Computed values

When a Zn atom (bonded to 4 O; to 5 O without the defect; 2.57 Å from the defect) at interstitial H (charge -1; as a hydroxyl; nearest metals Ga at 2.3 Å, Zn at 2.5 Å, Zn at 2.6 Å, In at 3.0 Å and Zn at 3.1 Å) in amorphous InGaZnO4 quenched at 3 K/ps is calculated with r2SCAN (remark: not checked against measurements; a learned potential made the glass; it may ionize in a larger cell; metals trap two of the electrons, and in HSE06 such forms are almost never as stable as charge +1; without the cell's charged background, about 0.2 eV higher per unit of positive charge; with the core hole its sign may differ), the initial-state Zn 1s binding-energy shift (relative to its element's mean in the defect-free film) is -0.27 eV and the initial-state Zn 1s binding-energy shift (relative to the same atom without the defect) is -0.11 eV.
We ran r2SCAN on a Zn atom (bonded to 3 O; to 4 O without the defect; 3.33 Å from the defect) at an O vacancy holding one H (charge +1; as H on metal; the missing O was bonded to 4 Zn; nearest metals Zn at 2.1 Å, Zn at 2.3 Å, Zn at 2.4 Å, Zn at 2.6 Å and Zn at 3.3 Å) in amorphous phase of In-Ga-Zn-O with 1:1:4 cation stoichiometry (remark: not checked against measurements; a learned potential made the glass; includes a lasting rearrangement of the glass; without the cell's charged background, about 0.2 eV higher per unit of positive charge; with the core hole its sign may differ) and found that its initial-state Zn 1s binding-energy shift (relative to its element's mean in the defect-free film) is 1.03 eV and its initial-state Zn 1s binding-energy shift (relative to the same atom without the defect) is 1.10 eV.
We ran r2SCAN on a Zn atom (with a share of the trapped electrons; neighbours O at 1.98, 1.99 and 2.02 Å; nearest metal Ga at 2.36 Å; 4.23 Å from the defect) at an O vacancy holding one H (charge -1; as H on metal; the missing O was bonded to 2 In, 1 Ga and 1 Zn; nearest metals Ga at 1.8 Å, In at 1.9 Å, Zn at 2.6 Å, In at 3.0 Å and Ga at 3.6 Å) in amorphous phase of In-Ga-Zn-O with 1:3:2 cation stoichiometry (remark: not checked against measurements; a learned potential made the glass; it may ionize in a larger cell; metals trap two of the electrons, and in HSE06 such forms are almost never as stable as charge +1; without the cell's charged background, about 0.2 eV higher per unit of positive charge; with the core hole its sign may differ) and found that its initial-state Zn 1s binding-energy shift (relative to its element's mean in the defect-free film) is -0.07 eV and its initial-state Zn 1s binding-energy shift (relative to the same atom without the defect) is -0.10 eV.
We ran r2SCAN on a Zn atom (bonded to 4 O; 3.98 Å from the defect) at an O vacancy holding one H (charge +1; as H on metal; the missing O was bonded to 1 In, 1 Ga and 2 Zn; nearest metals Zn at 2.0 Å, Zn at 2.0 Å, In at 2.2 Å, Ga at 2.5 Å and Zn at 3.4 Å) in amorphous phase of In-Ga-Zn-O with 1:1:2 cation stoichiometry (remark: not checked against measurements; a learned potential made the glass; without the cell's charged background, about 0.2 eV higher per unit of positive charge; with the core hole its sign may differ) and found that its initial-state Zn 1s binding-energy shift (relative to its element's mean in the defect-free film) is -0.04 eV and its initial-state Zn 1s binding-energy shift (relative to the same atom without the defect) is 0.04 eV.
When a Zn atom (neighbours O at 1.94, 1.98 and 2.01 Å; H at 1.64 Å; nearest metal Zn at 2.90 Å; 1.64 Å from the defect) at an O vacancy holding one H (charge +1; as H on metal; the missing O was bonded to 2 In and 1 Zn; nearest metals Zn at 1.8 Å, In at 2.1 Å, Zn at 2.7 Å, In at 2.7 Å and Zn at 2.9 Å) in amorphous indium zinc oxide with an atomic In:Zn ratio of 1:3 is calculated with r2SCAN (remark: not checked against measurements; a learned potential made the glass; includes a lasting rearrangement of the glass; without the cell's charged background, about 0.2 eV higher per unit of positive charge; with the core hole its sign may differ), the initial-state Zn 1s binding-energy shift (relative to its element's mean in the defect-free film) is 0.52 eV and the initial-state Zn 1s binding-energy shift (relative to the same atom without the defect) is 0.95 eV.
We ran r2SCAN on a Zn atom (bonded to 4 O; 3.92 Å from the defect) at an O vacancy (charge +2; the missing O was bonded to 4 Zn; nearest metals Zn at 1.9 Å, Zn at 2.3 Å, Zn at 2.3 Å, Zn at 2.6 Å and Zn at 3.1 Å) in amorphous indium zinc oxide with an atomic In:Zn ratio of 1:5 (remark: not checked against measurements; a learned potential made the glass; without the cell's charged background, about 0.2 eV higher per unit of positive charge; with the core hole its sign may differ) and found that its initial-state Zn 1s binding-energy shift (relative to its element's mean in the defect-free film) is -0.32 eV and its initial-state Zn 1s binding-energy shift (relative to the same atom without the defect) is -0.11 eV.
We ran r2SCAN on a Zn atom (bonded to 3 O; to 4 O without the defect; 2.29 Å from the defect) at an O vacancy holding one H (charge -1; as H on metal; the missing O was bonded to 1 In, 1 Ga and 2 Zn; nearest metals Ga at 1.9 Å, Zn at 2.0 Å, Zn at 2.3 Å, In at 2.9 Å and Zn at 3.5 Å) in amorphous phase of In-Ga-Zn-O with 1:3:6 cation stoichiometry (remark: not checked against measurements; a learned potential made the glass; it may ionize in a larger cell; metals trap two of the electrons, and in HSE06 such forms are almost never as stable as charge +1; without the cell's charged background, about 0.2 eV higher per unit of positive charge; with the core hole its sign may differ) and found that its initial-state Zn 1s binding-energy shift (relative to its element's mean in the defect-free film) is 0.49 eV and its initial-state Zn 1s binding-energy shift (relative to the same atom without the defect) is 0.86 eV.
When a Zn atom (bonded to 3 O; to 4 O without the defect; 2.80 Å from the defect) at an O vacancy holding two H (charge +2; as one H on metal and a hydroxyl; the missing O was bonded to 1 Ga and 3 Zn; nearest metals Ga at 1.9 Å, Zn at 1.9 Å, Zn at 2.1 Å, Zn at 2.8 Å and Zn at 3.3 Å) in amorphous gallium zinc oxide with an atomic Ga:Zn ratio of 1:2 is calculated with r2SCAN (remark: not checked against measurements; a learned potential made the glass; without the cell's charged background, about 0.2 eV higher per unit of positive charge; with the core hole its sign may differ), the initial-state Zn 1s binding-energy shift (relative to its element's mean in the defect-free film) is 0.87 eV and the initial-state Zn 1s binding-energy shift (relative to the same atom without the defect) is 0.60 eV.
We ran r2SCAN on a Zn atom (bonded to 3 O; 3.89 Å from the defect) at an O vacancy (charge +2; the missing O was bonded to 4 Zn; nearest metals Zn at 1.9 Å, Zn at 2.4 Å, Zn at 2.7 Å, Zn at 2.8 Å and Ga at 3.1 Å) in amorphous gallium zinc oxide with an atomic Ga:Zn ratio of 1:5 (remark: not checked against measurements; a learned potential made the glass; includes a lasting rearrangement of the glass; without the cell's charged background, about 0.2 eV higher per unit of positive charge; with the core hole its sign may differ) and found that its initial-state Zn 1s binding-energy shift (relative to its element's mean in the defect-free film) is 0.75 eV and its initial-state Zn 1s binding-energy shift (relative to the same atom without the defect) is 0.36 eV.
When a Zn atom (bonded to 4 O; 3.93 Å from the defect) at an O vacancy holding one H (charge +1; as H on metal; the missing O was bonded to 4 In; nearest metals In at 2.1 Å, In at 2.2 Å, In at 2.8 Å, Zn at 3.2 Å and In at 3.2 Å) in amorphous indium zinc oxide with an atomic In:Zn ratio of 1:1 is calculated with r2SCAN (remark: not checked against measurements; a learned potential made the glass; includes a lasting rearrangement of the glass; without the cell's charged background, about 0.2 eV higher per unit of positive charge; with the core hole its sign may differ), the initial-state Zn 1s binding-energy shift (relative to its element's mean in the defect-free film) is -0.09 eV and the initial-state Zn 1s binding-energy shift (relative to the same atom without the defect) is 0.05 eV.
When a Zn atom (bonded to 4 O; 3.55 Å from the defect) at interstitial H (charge -1; as a hydroxyl; nearest metals Zn at 2.4 Å, Zn at 2.5 Å, In at 2.6 Å, In at 2.6 Å and In at 3.1 Å) in amorphous phase of In-Ga-Zn-O with 5:1:6 cation stoichiometry is calculated with r2SCAN (remark: not checked against measurements; a learned potential made the glass; it may ionize in a larger cell; metals trap two of the electrons, and in HSE06 such forms are almost never as stable as charge +1; includes a lasting rearrangement of the glass; without the cell's charged background, about 0.2 eV higher per unit of positive charge; with the core hole its sign may differ), the initial-state Zn 1s binding-energy shift (relative to its element's mean in the defect-free film) is -0.17 eV and the initial-state Zn 1s binding-energy shift (relative to the same atom without the defect) is -0.05 eV.
When a Zn atom (bonded to 4 O; 2.83 Å from the defect) at an O vacancy holding one H (charge -1; as H on metal; the missing O was bonded to 3 In; nearest metals Ga at 1.6 Å, In at 2.1 Å, In at 2.1 Å, In at 2.2 Å and In at 3.9 Å) in amorphous phase of In-Ga-Zn-O with 10:1:1 cation stoichiometry is calculated with r2SCAN (remark: not checked against measurements; a learned potential made the glass; it may ionize in a larger cell; metals trap two of the electrons, and in HSE06 such forms are almost never as stable as charge +1; without the cell's charged background, about 0.2 eV higher per unit of positive charge; with the core hole its sign may differ), the initial-state Zn 1s binding-energy shift (relative to its element's mean in the defect-free film) is 0.28 eV and the initial-state Zn 1s binding-energy shift (relative to the same atom without the defect) is 0.02 eV.